First-principles data

## potassium magnesium oxide K₆MgO₄ (P6₃mc), (10-10)-oriented surface, K-terminated, with 2 K beneath
r2SCAN results
remark: The ionisation energy lies outside the usual range, so it may be wrong
outer atoms move out from slab middle (K): 0.16 Å

## erbium platinum silicide ErPt₂Si₂ (I4/mmm), (101)-oriented surface, terminated by a half-occupied layer of Er, with Pt beneath
r2SCAN results
outer atoms move out from slab middle (Er): -0.37 Å

## sodium aluminum fluoride Na₃AlF₆ (Immm), (001)-oriented surface, NaF-terminated, with NaAlF₄ beneath
r2SCAN results
outer atoms move out from slab middle (Na): -0.43 Å
outer atoms move out from slab middle (F): -0.03 Å

## magnesium beryllium oxide MgBeO₂ (Pna2₁), (010)-oriented surface, O-terminated, with MgBe beneath
r2SCAN results
outer atoms move out from slab middle (O): -0.07 Å

## (10-10) intermetallic SmZnSn surface (P6₃/mmc), terminated by 0.5 Sm (out of 2 Sm), with Zn (out of ZnSn), Sn (out of ZnSn), 1.5 Sm (out of 2 Sm) and ZnSn beneath
r2SCAN results
outer atoms move out from slab middle (Sm): -0.27 Å

## barium iridium oxide Ba₂IrO₄ (I4₁/acd), (101)-oriented surface, O-terminated, with BaO and Ir beneath
r2SCAN results
outer atoms move out from slab middle (O): 0.06 Å

## (110) NaSbF₆ surface (Fm-3m), terminated by 2 F, with NaSbF₂ beneath
r2SCAN results
outer atoms move out from slab middle (F): 0.01 Å

## (102) intermetallic Hf₂MnZn surface (P4/mmm), Hf-terminated, with MnZn beneath
r2SCAN results
outer atoms move out from slab middle (Hf): 0.12 Å

## (111) Ba₂MgSeO₆ surface (Fm-3m), terminated by a half-occupied layer of Mg, with Ba beneath
r2SCAN results
outer atoms move out from slab middle (Mg): -0.61 Å

## (110) CsCl-type IrGa surface, IrGa-terminated, with IrGa beneath
r2SCAN results
outer atoms move out from slab middle (Ir): -0.13 Å
outer atoms move out from slab middle (Ga): 0.22 Å

## (11-20) wurtzite MgTe surface, MgTe-terminated, with MgTe beneath
r2SCAN+rVV10 results
outer atoms move out from slab middle (Mg): -0.54 Å
outer atoms move out from slab middle (Te): 0.19 Å

## (0001) shandite-type Ni₃In₂S₂ surface, terminated by a half-occupied layer of In, with S beneath
r2SCAN results
outer atoms move out from slab middle (In): 0.18 Å

## scandium palladium silicide ScPdSi (Pnma), (001)-oriented surface, Sc-terminated, with Si beneath
r2SCAN results
outer atoms move out from slab middle (Sc): -0.24 Å

## potassium gold oxide KAuO₂ (Pmmm), (001)-oriented surface, terminated by a half-occupied layer of K, with O beneath
r2SCAN results
outer atoms move out from slab middle (K): -0.41 Å

## (010) double perovskite Y₂CoRuO₆ surface, terminated by a half-occupied layer of O, with a half-occupied layer of O and Y beneath
r2SCAN+U results
outer atoms move out from slab middle (O): -0.24 Å

## (110) intermetallic Gd₂Ni₂In surface (Cmmm), Gd-terminated, with Ni beneath
r2SCAN results
outer atoms move out from slab middle (Gd): -0.13 Å